First-principles data

| Formula | Symmetry | System | Theory | C_Q(¹¹⁵In) [MHz] | Local spin population from Voronoi analysis [electrons] |
|---|---|---|---|---|---|
| bixbyite indium oxide | No. 206 | O self-interstitial, charge +1, spin 1/2, about C1 symmetry, nucleus: In with 6 O at 2.13 to 2.25 Å, 4.85 Å from the atom with the most spin | r²SCAN on HSE06 geometries | -72.4 | 0.000 |
| IGZO | No. 10 | Sn-on-In substitution next to Zn on the Ga site, Ga and Zn ordered in rows, charge +1, spin 1/2, on the In site with 6 O at a mean 2.19 Å, about Cs symmetry, nucleus: In with 6 O at 2.15 to 2.25 Å, 3.14 Å from the atom with the most spin | r²SCAN on HSE06 geometries | 184 | -0.002 |